First-principles data

(11$\bar{2}$0)-oriented Bi1 C2 Y4 Zn1 surface (P$\bar{6}$m2, No. 187), d$_{slab}$ = 9.1 Å; DFT (r2SCAN); mean distance to the nearest neighbour 2.444 Å; distance between the film's outermost nuclei 8.499 Å; shortest distance between two atoms 2.287 Å
In2Al3P3As2 (Cm), (010) surface, 6.1 Å film; DFT-PBEsol; electron affinity 4.98 eV
Co4 Nb3 Si4 Ti1 (Pm, No. 6); hybrid DFT (HSE06); density of states within about 0.4 eV of the Fermi level 0.394 states/eV per atom; energy of mixing from NbCoSi and TiCoSi in the R-3m structure 1.759 meV/atom
Co3 Hf2 Si4 (P2$_{1}$/c, No. 14); DFT-PBEsol; bulk modulus 206 GPa
Ag3 K2 Li1 O8 V2 (P$\bar{4}$, No. 81); hybrid DFT (HSE06) (remark: doubtful: the cell and its end members may not have kept one structure); energy of mixing from KAg2VO4 and KLi2VO4 in the I-42m structure -0.964 meV/atom
(11$\bar{2}$0)-oriented F6 Rh1 Sr1 surface (R$\bar{3}$m, No. 166), d$_{slab}$ = 3.6 Å; HISS (remark: doubtful: this k-mesh is coarse for a metal); electron affinity 6.29 eV
Ba1 La1 Mg1 O6 Ru1 (I$\bar{4}$, No. 82), strontium on the barium site ($\mathrm{Sr_{Ba}}$), 1 out of 4; PET-OMat-S (machine-learned potential) (remark: not the ground state); substitution energy -0.42 eV
Ag5 P2 Se8 Sn1 (P1, No. 1), dopant pair: middle; hybrid DFT (HSE06); computed widest gap near the Fermi level 1.393 eV; computed gap between filled and empty levels 1.393 eV